Crystal & Space group & Theory & Electron density-of-states effective mass [mₑ] & Conduction-band effective DOS at 300 K [cm⁻³] & ΔE to next CB [eV] & m$_h$ [mₑ] & m$_{dh}$* [mₑ] & Effective density of states in the valence band at 300 K [cm⁻³] \\
\hline
Yb(BH$_4$)$_2$ & P4$_2$/m, no. 84 & r2SCAN & 0.71 & 1.5e+19 & 0.19 & 46 & 23 & 2.9e+21 \\